{"formula": "Y₂TeSe", "sg": "No. 160", "case": "ε_[11-20] = -1.5%, uniaxial", "xc": "HSE06", "volume [Å^3/atom]": 26.1}
{"formula": "ZnCd₂Mg₂S₅", "sg": "No. 8", "xc": "r2SCAN", "directionally averaged hole effective mass (harmonic mean) [m0]": 0.563, "highest Gamma-point phonon wavenumber of the calculated cell [cm^-1]": 360.1}
{"formula": "KGaGeSe2S2", "sg": "C2", "xc": "r2SCAN+D3(BJ)", "ΔH_f [eV per atom]": -0.84}
{"formula": "Ti4CdC2P", "sg": "P-6m2", "case": "on the lattice of Ti4InC2P", "xc": "BLYP", "density of states within about 0.2 eV of the Fermi energy [states/eV per atom]": 0.700}
{"formula": "MgLiRbSe₂", "sg": "No. 119", "xc": "MACE-MPA-0+D3(BJ) (machine-learned potential)", "bulk elastic modulus [GPa]": 26}
{"formula": "NiCo₅Sc₂B₄", "sg": "No. 65", "xc": "r2SCAN+rVV10", "remark": "doubtful: the cell and its end members may not have kept one structure", "ΔE_mix vs. P6/mmm ScCo₃B₂ and P6/mmm ScNi₃B₂ [meV/atom]": -9.753}
{"formula": "Pb₅S₃Se₂", "sg": "No. 12", "xc": "r2SCAN+rVV10", "volume [Å^3/atom]": 27.2}
{"formula": "IrCdRbCl₆", "sg": "No. 149", "xc": "MACE-MPA-0+D3(BJ) (machine-learned potential)", "single-crystal elastic constant C44 [GPa]": 8.00, "Poisson's ratio (Voigt–Reuss–Hill average)": 0.303, "speed of sound (longitudinal, polycrystalline) [km/s]": 2.627, "speed of sound (shear waves, polycrystal) [km/s]": 1.396, "Debye characteristic temperature from elastic data [K]": 150.2}